Simulation summary

Cs₇O₂Br₃ (space group I4/mmm) | r²SCAN+rVV10 | n(Cs 5p) per atom summed over filled states 5.9 | occupied Cs 5p band center relative to the valence band maximum -9.47 eV | n(O 2p) per atom summed over filled states 5.5 | occupied O 2p band center relative to the valence band maximum -0.66 eV | n(Br 4p) per atom summed over filled states 5.8 | occupied Br 4p band center relative to the valence band maximum -4.00 eV
C7H8CuN4S2 (space group P-1) | r²SCAN+rVV10 | n(Cu 3d) per atom summed over filled states 9.4 | occupied Cu 3d band center relative to the valence band maximum -2.66 eV | n(C 2p) per atom summed over filled states 2.5 | occupied C 2p band center relative to the valence band maximum -5.81 eV | n(N 2p) per atom summed over filled states 3.5 | occupied N 2p band center relative to the valence band maximum -5.67 eV
RhPdZnIn (space group F4̄3m) | DFT-r2SCAN | n(Rh 4d) per atom summed over filled states 8.6 | Rh 4d-band center vs. EF (occupied states) -2.41 eV | n(Pd 4d) per atom summed over filled states 9.4 | Pd 4d-band center vs. EF (occupied states) -3.57 eV | n(Zn 3d) per atom summed over filled states 10 | Zn 3d-band center vs. EF (occupied states) -7.54 eV
LiZn₄As₃ (space group R3̄m) | DFT-r2SCAN | n(Zn 3d) per atom summed over filled states 10 | occupied Zn 3d band center relative to the valence band maximum -7.61 eV | n(As 4s) per atom summed over filled states 1.8 | occupied As 4s band center relative to the valence band maximum -11.22 eV | n(As 4p) per atom summed over filled states 4.7 | occupied As 4p band center relative to the valence band maximum -3.08 eV
Ra₂PaP₃ (space group C2/m) | r²SCAN+rVV10 | n(Pa 6d) per atom summed over filled states 2.9 | n(Pa 5f) per atom summed over filled states 1.6 | occupied Pa 5f band center relative to the valence band maximum -0.77 eV | n(P 3p) per atom summed over filled states 4.2 | occupied P 3p band center relative to the valence band maximum -1.35 eV
HoWO4Cl (space group C2/m) | DFT-r2SCAN | n(Cl 3p) per atom summed over filled states 5.5 | occupied Cl 3p band center relative to the valence band maximum -1.06 eV
SrPdAu₂Ge (space group Imm2) | DFT-r2SCAN | n(Pd 4d) per atom summed over filled states 9.4 | Pd 4d-band center vs. EF (occupied states) -2.88 eV | n(Au 5d) per atom summed over filled states 9.7 | Au 5d-band center vs. EF (occupied states) -4.77 eV | n(Ge 4s) per atom summed over filled states 1.6 | Ge 4s-band center vs. EF (occupied states) -9.00 eV
NaInNpS4 (space group Imma) | r²SCAN+rVV10 | n(In 5s) per atom summed over filled states 0.9 | occupied In 5s band center relative to the valence band maximum -5.98 eV | n(In 5p) per atom summed over filled states 1.5 | n(Np 6d) per atom summed over filled states 2.2 | n(Np 5f) per atom summed over filled states 3.9 | occupied Np 5f band center relative to the valence band maximum -0.62 eV